{"formula": "orthorhombic Cu3Al5 intermetallic", "sg": "Pmm2, orthorhombic", "case": "gallium on the aluminum site (site 3 of 4), 20% Ga", "xc": "GGA-PBE", "N(E) within ~0.4 eV of E_F [states/eV per atom]": 0.328}
{"formula": "Li3Au", "sg": "Fm-3m", "xc": "rSCAN", "N(E) within ~0.2 eV of E_F [states/eV per atom]": 0.307, "Fermi-surface average of v_F [10⁵ m/s]": 7.667}
{"formula": "Ru8CuAl7", "sg": "I4/mmm", "case": "In substituting for Al (site 2 of 3), 1 in 14", "xc": "r²SCAN", "cell parameter a [angstrom]": 8.475, "unit-cell parameter c [angstrom]": 5.978, "average distance from the impurity site to the 8 nearest atoms [angstrom]": 2.659, "relative variation of the volume per atom [%]": 1.698}
{"formula": "rhombohedral yttrium orthoaluminate", "sg": "R-3c, rhombohedral", "case": "barium on the yttrium site, 25% Ba", "xc": "HSE", "computed widest DOS gap near the Fermi level E_F [eV]": 5.804, "computed occupied-unoccupied gap [eV]": 0.000, "total magnetic moment per cell [μ_B]": 0.999, "maximum local spin moment [μ_B]": 0.265}
{"formula": "monoclinic copper selenide Cu3Se2", "sg": "Cm, monoclinic", "case": "chlorine on the selenium site, 1 in 12", "xc": "GGA-PBE", "ΔE_sub [eV]": -0.11}
{"formula": "wurtzite aluminum arsenide", "sg": "P63mc, hexagonal", "case": "(10-10) slab, 10.3 Å film", "xc": "HSE", "remark": "doubtful: the k-points may have missed a band edge, or a crossing of bands", "electron affinity (EA) [eV]": 3.56, "measured": "AlAs (zincblende, F-43m): electron affinity = 3.51 eV (298 K)"}
{"formula": "Sn2Si3Ge5", "sg": "Imm2", "case": "P substituting for Ge (next to 4 Si), 20% P", "xc": "r²SCAN", "cell parameter a [angstrom]": 4.256, "cell parameter along the b axis [angstrom]": 20.13, "unit-cell parameter c [angstrom]": 5.431, "average distance from the impurity site to the 4 nearest atoms [angstrom]": 2.326, "relative variation of the volume per atom [%]": -3.031}
{"formula": "orthorhombic Au3CuNi2Sn2 intermetallic", "sg": "Amm2, orthorhombic", "case": "silver on the copper site, 1 in 4", "xc": "GGA-PBE", "N(E) within ~0.4 eV of E_F [states/eV per atom]": 0.521}
{"formula": "orthorhombic ordered Ga0.75Al0.25P", "sg": "Amm2, orthorhombic", "case": "sulfur on the phosphorus site (next to 4 Ga), 1 in 16", "xc": "PET-OMAD-S (machine-learned potential)", "ΔE_sub [eV]": -0.44}
{"formula": "B20 PtAl", "sg": "P213", "case": "(001) surface, 9.8 Å film", "xc": "GGA-PBEsol", "remark": "doubtful: it includes the strain energy of another functional's geometry", "surface energy γ [J/m2]": 1.66}
{"formula": "Zn2SSe", "sg": "R3m", "case": "(11-20) surface, 3.9 Å film", "xc": "DFT-LDA", "remark": "doubtful: it includes the strain energy of another functional's geometry", "surface energy γ [J/m2]": 0.48}
{"formula": "α-MoSi2", "sg": "I4/mmm", "case": "Sb substituting for Si, 1 in 18", "xc": "PET-OMAD-S (machine-learned potential)", "ΔE_sub [eV]": 2.21}
{"formula": "rhombohedral GeTiO3", "sg": "R-3, rhombohedral", "xc": "r2SCAN+rVV10", "remark": "doubtful", "unit-cell parameter c [angstrom]": 19.39, "avg. NN distance r_NN [angstrom]": 1.907}
{"formula": "B11 ZrAg", "sg": "P4/nmm, tetragonal", "case": "(100) slab, 3.4 Å film", "xc": "GGA-PBEsol", "N(E) within ~0.2 eV of E_F [states/eV per atom]": 1.157}
{"formula": "Mn2Fe3 intermetallic", "case": "(100) thin film, about 10 Å thick ({211} on the underlying cubic axes), with Co for the outermost Mn", "xc": "DFT-LDA", "degree of spin polarisation around E_F [%]": 2.99, "maximum local spin moment [μ_B]": 0.922}
{"formula": "monoclinic zinc sulfide", "sg": "Cm, monoclinic", "case": "neutral sulfur monovacancy (site 3 of 5), 30-atom cell, S-rich", "xc": "GGA-PBE", "formation energy [eV]": 3.77}
{"formula": "orthorhombic niobium tungsten oxide NbWO4", "sg": "Cmmm, orthorhombic", "case": "(100) slab, 10.5 Å film", "xc": "GGA-PBEsol", "work function φ [eV]": 4.63}
{"formula": "Ti", "case": "(0001) film, about 14 Å thick", "xc": "r²SCAN", "N(E) within ~0.2 eV of E_F [states/eV per atom]": 1.364}
{"formula": "rhombohedral Sn2SeO3", "sg": "R-3m, rhombohedral", "case": "arsenic on the selenium site, 1 in 4", "xc": "PET-OMat-S (machine-learned potential)", "ΔE_sub [eV]": 1.72}
{"formula": "rhombohedral GeBi2Te4", "sg": "R3m, rhombohedral", "xc": "rVV10", "cell parameter a [angstrom]": 4.422, "unit-cell parameter c [angstrom]": 42.28}
{"formula": "hexagonal diamond Si", "sg": "P63/mmc", "case": "(11-20) surface, 9.6 Å film, hydrogen-capped", "xc": "GGA-PBE", "ionization potential (IP) [eV]": 4.77}
{"formula": "In2GaP2As", "sg": "Imm2", "case": "(010) surface, 6.1 Å film", "xc": "GGA-PBEsol", "surface energy γ [J/m2]": 0.76}
{"formula": "rhombohedral LuInScAlO6", "sg": "R3, rhombohedral", "xc": "GGA-PBEsol", "K_0 [GPa]": 176}
{"formula": "hexagonal zirconium tantalum aluminum carbide ZrTaAlC", "sg": "P-6m2, hexagonal", "xc": "GGA-PBEsol", "cell parameter a [angstrom]": 3.159, "unit-cell parameter c [angstrom]": 14.23}